Computed values

1. CsRb3As4H4 (P1): HSE06 average distance from Rb to its 3 nearest neighbors 2.986 Å